Simulation summary

1. lithium in contact with AlGaN<sub>2</sub>(000-1): r2SCAN with HSE06 band edges (remark: this method failed its lab check) n-type Schottky barrier 1.55 eV, p-type Schottky barrier 2.64 eV
2. lanthanum scandate–Y<sub>0.5</sub>Bi<sub>0.5</sub>InO<sub>3</sub> heterointerface (substrate: LaInO<sub>3</sub>(001)): a dielectric-dependent hybrid + spin-orbit coupling E<sub>v</sub>(first layer) - E<sub>v</sub>(second layer) -0.522 eV, computed band gap E<sub>g</sub> of the first layer 6.049 eV, computed band gap E<sub>g</sub> of the second layer 4.164 eV